Simulation summary

When BaAu<sub>2</sub>SbAs (P2<sub>1</sub>/m) is calculated with r2SCAN+rVV10, the ratio of absorption cross-section to particle volume for a small sphere suspended in water at wavelengths of 400 to 700 nm is 16 μm²/μm³ and the ratio of absorption cross-section to particle volume for a small sphere suspended in water at wavelengths of 700 to 1350 nm is 9.5 μm²/μm³.

When Sr<sub>3</sub>Pd<sub>2</sub>Pt<sub>2</sub>Ga<sub>4</sub> (P-3m1) is calculated with DFT (r2SCAN), the ratio of absorption cross-section to particle volume for a small sphere suspended in water at wavelengths of 400 to 700 nm is 30 μm²/μm³ and the ratio of absorption cross-section to particle volume for a small sphere suspended in water at wavelengths of 700 to 1350 nm is 7.6 μm²/μm³.

We ran DFT (r2SCAN) on GdMgPt (P-62m) and found that its ratio of absorption cross-section to particle volume for a small sphere suspended in water at wavelengths of 400 to 700 nm is 23 μm²/μm³ and its ratio of absorption cross-section to particle volume for a small sphere suspended in water at wavelengths of 700 to 1350 nm is 6.0 μm²/μm³.

When Sr<sub>2</sub>Al<sub>7</sub>Ge (P4mm) is calculated with DFT (r2SCAN), the ratio of absorption cross-section to particle volume for a small sphere suspended in water at wavelengths of 400 to 700 nm is 11 μm²/μm³ and the ratio of absorption cross-section to particle volume for a small sphere suspended in water at wavelengths of 700 to 1350 nm is 4.5 μm²/μm³.